Simulation summary

At the r2SCAN+rVV10 level, Rb₃AuSe₂ (R3̄c) shows an energy of formation of -1.08 eV/atom.

At the r²SCAN level, TiNi₆Si (Fm3̄m) shows an energy of formation of -0.40 eV/atom.